DFT results

Hf2CrMn (Fm-3m, No. 225), -3% uniaxial strain along [111], other dimensions held
functional: PBEsol
density of states within about 0.2 eV of the Fermi level: 1.139 states/eV per atom
mean Fermi velocity: 3.466 10⁵ m/s
spin polarisation near the Fermi level: -64.25 %
largest spin moment on one atom: 1.625 μB
energy relative to the unstrained cell: 11.38 meV/atom
uniaxial stress, positive in tension: -7.591 GPa

CoPt3 (Cmmm, No. 65)
functional: PBEsol+DMFT
largest lasting moment of a d shell in the paramagnet: 1.785 μB
largest instantaneous moment of a d shell: 1.961 μB

Cu3In2Bi (Amm2, No. 38), at 10 GPa
functional: r2SCAN
density of states within about 0.2 eV of the Fermi level: 0.306 states/eV per atom

Al2Ga3N3As2 (C2, No. 5), +3% biaxial strain in the (001) plane, other dimensions held
functional: HSE06
computed band gap: 1.7 eV

ZnSnGePAs (P1, No. 1), -1% biaxial strain in the (001) plane
functional: optB88-vdW
density of states within about 0.2 eV of the Fermi level: 0.051 states/eV per atom

Ba3OS2 (P-3m1, No. 164), P3m1 order with 17% unlike pairs
functional: PBEsol
mean electron effective mass: 0.44 m_e

Ge2BiNbO6 (R3, No. 146), on the lattice of Sn2BiNbO6
functional: optB88-vdW
mean electron effective mass: 3.68 m_e

Hg3Zn5S7Se (P3m1, No. 156)
functional: AM05
computed smallest direct gap: 0.547 eV

Co3Cu2AgIn2 (R3m, No. 160)
functional: r2SCAN
density: 9.112 g/cm³
mean distance to the nearest neighbour: 2.574 Å
lattice constant a: 4.370 Å
lattice constant c: 21.20 Å
mean distance from the Cu site to its 14 nearest neighbours: 2.845 Å

IrO2 (P42/mnm), +2.25% shear strain between [100] and [001]
functional: mBEEF
density of states within about 0.2 eV of the Fermi level: 0.477 states/eV per atom
energy relative to the unstrained cell: 2.099 meV/atom
shear stress: 2.837 GPa

Ti5Ta4Co (P4/mmm, No. 123)
functional: HSE06
density of states within about 0.2 eV of the Fermi level: 0.962 states/eV per atom

CsMgBiBr6 (P-31c, No. 163)
functional: PET-MAD-S 1.6 (machine-learned potential)
formation energy: -1.5 eV/atom

MgHg4S5 (P3m1, No. 156), -3% uniaxial strain along [1-100]
functional: HSE06
computed band gap: 0.7 eV

ZrPd8 (I4/mmm, No. 139), at 4 GPa
functional: PBEsol
density of states within about 0.2 eV of the Fermi level: 0.924 states/eV per atom

GaInPAs (Pmm2, No. 25), at 1 GPa
functional: GW (G0W0 from HSE06)
computed smallest direct gap: 1.454 eV

FeNi7B4 (Cmm2, No. 35), +4.5% shear strain between [001] and [010]
functional: PBEsol
net magnetic moment: 0.2 μB/atom

HfSc5Ru8In2 (P2/m, No. 10)
functional: r2SCAN
bulk modulus: 167 GPa

C4F12O5Sb2 (C2/c, No. 15), at 1 GPa
functional: HSE06+D3(BJ)
computed smallest direct gap: 6.304 eV

SrTe3 (P-421m), at 2 GPa
functional: HSE06
change in volume: -5.569 %

CaLaIrPt (Amm2, No. 38)
functional: PBEsol
density: 10.35 g/cm³
mean distance to the nearest neighbour: 2.839 Å
lattice constant a: 4.175 Å
lattice constant b: 3.984 Å
lattice constant c: 10.93 Å
mean distance from the Pt site to its 2 nearest neighbours: 2.710 Å

CsNaCd2Sb2 (P-3m1, No. 164), +3% uniaxial strain along [1-100], other dimensions held
functional: r2SCAN
mean distance to the nearest neighbour: 3.128 Å
shortest distance from Cd to its first shell of neighbours: 2.904 Å
longest distance from Cd to its first shell of neighbours: 3.355 Å

2H-NbTe2 (P63/mmc, No. 194)
functional: rVV10
density of states within about 0.2 eV of the Fermi level: 1.086 states/eV per atom

ScPb2TaO6 (P21/c)
functional: r2SCAN
energy relative to the Fm-3m structure: -18.45 meV/atom

BaAl2Hf2O8 (P-3, No. 147)
functional: HSEsol
computed smallest direct gap: 5.883 eV
hole mass (harmonic mean over directions): 4.433 m_e